Simulation summary

titanium vanadium molybdenum carbide TiVMoC2 in R3m / DFT-PBE / cell volume per atom 11 Å³ per atom